First-principles data

AM05 predicts that CaAl₂Ga₂ [P-3m1] has an E_f of -0.15 eV atom⁻¹.
PET-OMat-S (machine-learned potential) gives vacancy-ordered double perovskite Cs₂SnBr₆ an E_f of -1.41 eV atom⁻¹.